DFT results

Crystal & Space group & System & Functional & Remark & Result \\
\hline
NiAg$_3$In$_2$ & P2/m & - & r2SCAN+rVV10 & - & density of electronic states g(E) within roughly 0.2 eV on either side of the Fermi level 0.328 states/eV per atom \\
YSn$_2$N$_3$ & I4/mmm & - & GGA-PBEsol & - & density of electronic states g(E) within roughly 0.2 eV on either side of the Fermi level 0.292 states/eV per atom \\
ordered Ba$_2$Sb$_{0.5}$As$_{0.5}$ & P4/mmm & - & LDA & - & density of electronic states g(E) within roughly 0.2 eV on either side of the Fermi level 0.821 states/eV per atom \\
TiCuAl$_3$ & I4mm & - & HSE06 & doubtful: the average over energy may be far from the value at the Fermi level itself, and can even change the other way & density of electronic states g(E) within roughly 0.2 eV on either side of the Fermi level 0.267 states/eV per atom \\
TaPt$_2$Ag & I4/mmm & - & HSE06 & - & density of electronic states g(E) within roughly 0.2 eV on either side of the Fermi level 0.282 states/eV per atom; average electron speed at the Fermi level 2.666 10⁵ m/s; shear modulus (VRH average) 91.46 GPa; Young's modulus (Voigt–Reuss–Hill average) 243.9 GPa; elastic constant C$_{11}$ 299.0 GPa; elastic constant C$_{12}$ 216.0 GPa \\
LaAs$_2$ & P2$_1$/m & - & AM05 & doubtful & density of electronic states g(E) within roughly 0.2 eV on either side of the Fermi level 0.423 states/eV per atom \\
ZrRuCoSi2 & I-4m2 & - & r²SCAN & - & density of electronic states g(E) within roughly 0.2 eV on either side of the Fermi level 0.433 states/eV per atom; free-carrier plasma energy averaged over all directions 4.438 eV; Drude ħω_p (ab-plane component) 3.820 eV; bare c-axis plasma frequency ω$_p$,c 5.468 eV; orientation-averaged ρλ product 14.06 10⁻¹⁶ Ω m²; product of resistivity and electron mean free path in the ab plane 17.34 10⁻¹⁶ Ω m² \\
TiSnS$_3$Se & Pm & at a pressure of 4 GPa & r2SCAN+D3(BJ) & - & density of electronic states g(E) within roughly 0.2 eV on either side of the Fermi level 0.148 states/eV per atom \\